Simulation summary

Formula & Space group & System & Functional & Harmonic mean of the directional hole effective masses [m₀] \\
\hline
SnBr$_2$I$_2$ & C2/c & under 0.5 GPa & DFT (LDA) & 1.769 \\